Computed values

DFT-PBE run on GeSi2O6 [C2], -1.2% strain applied along the [100] axis finished: effective mass of electrons = 0.54 m_0
MACE-MPA-0 (machine-learned potential) run on PbCd2S3 [Cc], P1 order finished: ΔE_f = -0.52 eV per atom
DFT-PBE run on Zn2HfSnO6 [R3], (11-20) plane strained biaxially by +1.6% finished: atomic volume = 12.1 Å^3/atom
GFN1-xTB (tight binding) run on W2MoSnS8 [P-6m2] (remark: doubtful: it relaxed to a cell whose proportions differ from the given one's by over 8%) finished: atomic volume = 17.1 Å^3/atom
DFT (LDA) run on cubic ZrO2 [Fm-3m] finished: B_0 = 270 GPa [measured: ZrO2 (cubic, Fm-3m): bulk modulus 239 GPa (film, nanostructure, nanocrystalline, 5-10 nm grains, stabilizer-free, derived from indentation, nanoindentation)]
DFT-PBE run on MgGeZn2O4 [P-42m] finished: atomic volume = 13.3 Å^3/atom
DFT-PBE run on MgAl [Pm-3m] finished: ΔE_f = 0.06 eV per atom
PBE0@PBE run on WSeTe [R3m] finished: calculated minimum vertical band gap = 2.572 eV
PBE+D3(BJ) run on Ta3SeI7 [P63mc], at 2 GPa finished: calculated minimum vertical band gap = 0.601 eV
DFT-r2SCAN run on GeC5Si2 [Cm], -1% uniaxial strain along [100] finished: largest C–ligand distance in the first coordination shell = 2.012 Å, average transverse strain = 0.110 %
HSE06@PBE run on PbSi2C3 [P63mc] finished: calculated minimum vertical band gap = 1.998 eV
DFT-PBEsol run on MnFe4 [I4/mmm], +2% biaxial strain in the (001) plane (remark: doubtful) finished: calculated bandgap energy = 0.00 eV